Computed values

Crystal  System  Method  Remark  Shortest edge of the pseudocubic cell [Å]  Middle edge of the pseudocubic cell [Å]  Longest edge of the pseudocubic cell [Å]
P42/nmc tetragonal Hf$_{0.5}$Zr$_{0.5}$O$_2$:(Nb,N), Nb on 12.5% of cation sites, N on 6.25% of anion sites  0 GPa, Hf$_{14}$Zr$_{14}$Nb$_4$O$_{60}$N$_4$ quasirandom supercell, single configuration  r2SCAN  not checked against measurements  5.074  5.076  5.246
Hf$_{0.5}$Zr$_{0.5}$O$_2$ in the tetragonal P42/nmc structure with Sr replacing 3.12% of the cations, charge-balanced by vacancies on 1.56% of the O sites  polar-phase (001) in-plane lattice, ε$_∥$ = -3%, this phase in its lowest-energy epitaxial orientation, single quasirandom Zr$_{16}$Hf$_{15}$SrO$_{63}$ supercell  PBEsol  not checked against measurements  4.889  5.095  5.230